Calculated properties

With r2SCAN+rVV10, we obtain for C13H9Cu2IN4 in #11 a ΔE(VB1–VB2) of 0.00 eV. Calculations on NaSi2N3 in #36 with DFT-r2SCAN yield a ΔE(VB1–VB2) of 0.21 eV. With r2SCAN+rVV10, we obtain for Rb2SrBe2H8 in #166 a ΔE(VB1–VB2) of 0.40 eV. Calculations on Rb4U3SnO12 in Im-3m with DFT-r2SCAN yield a ΔE(VB1–VB2) of 1.19 eV. Calculations on CsTiSe3 in #2 with r2SCAN+rVV10 yield a ΔE(VB1–VB2) of 0.25 eV. With DFT-r2SCAN, we obtain for LaTa2O5N in #4 a ΔE(VB1–VB2) of 0.00 eV. Calculations on Cu2HfBr6 in R-3 with r2SCAN+rVV10 yield a ΔE(VB1–VB2) of 0.00 eV. Calculations on HgCdI2 in #160 with r2SCAN+rVV10 yield a ΔE(VB1–VB2) of 0.39 eV. Calculations on AgScTe2 in R3m with r2SCAN+rVV10 yield a ΔE(VB1–VB2) of 0.00 eV. Calculations on BaAg2SiO4 in #121 with DFT-r2SCAN yield a ΔE(VB1–VB2) of 1.05 eV. Calculations on antiferroelectric NaCN in #59 with DFT-r2SCAN yield a ΔE(VB1–VB2) of 0.34 eV. With DFT-r2SCAN, we obtain for FrTa(AsO4)2 in #12 a ΔE(VB1–VB2) of 0.00 eV. With DFT-r2SCAN, we obtain for Ca7ZrN6 in #72 a ΔE(VB1–VB2) of 0.00 eV. With DFT-r2SCAN, we obtain for Ca2SnGeN4 in #31 a ΔE(VB1–VB2) of 0.00 eV. With DFT-r2SCAN, we obtain for Na2PO2N in Cmc21 a ΔE(VB1–VB2) of 0.39 eV. With DFT-r2SCAN, we obtain for Ba2Cd(HPO4)2(H2PO4)2 in #14 a ΔE(VB1–VB2) of 0.00 eV.